Task: estimate the r²SCAN result for LaIr3B2 [P6/mmm].
Answer: DOS within ~0.4 eV of E_F 0.351 states/eV per atom

Task: estimate the GGA-PBEsol result for a neutral S vacancy (next to 1 Mo and 2 Ta) in a sheet of TaWMoS6 (27-atom cell) (remark: doubtful).
Answer: work function Φ 5.8 eV

Task: estimate the GGA-PBEsol result for Cd substituting for Al in In2GaAlN4 [P3m1] (1 in 4) (remark: doubtful).
Answer: net spin magnetic moment per cell 0.136 Bohr magnetons and highest spin magnetic moment among all atomic sites 0.026 Bohr magnetons

Q: What does r²SCAN give for the Zr3NbC4 (11-20) surface [R-3m, #166] (film thickness 8.2 Å) (remark: doubtful: it includes the strain energy of another functional's geometry)?
A: The surface energy σ is 3.3 J m-2.

Task: estimate the GGA-PBEsol result for Hf2SnGeO8 [Cmmm, #65].
Answer: theoretical largest energy gap near the Fermi level 1.935 eV and theoretical energy gap between occupied and unoccupied states 1.935 eV

Task: estimate the LDA result for the B2 NiAl (110) surface [Pm-3m, #221] (film thickness 10.0 Å).
Answer: surface energy σ 1.9 J m-2

Q: What does GGA-PBEsol give for an Al substitutional on Si in HfMoSi [Pnma, #62] (12.5% Al doping)?
A: The DOS within ~0.4 eV of E_F is 0.390 states/eV per atom.

Task: estimate the r2SCAN+D3(BJ) result for Ga4TeSe2S [Cm, #8] (remark: doubtful).
Answer: electron effective mass 0.18 m0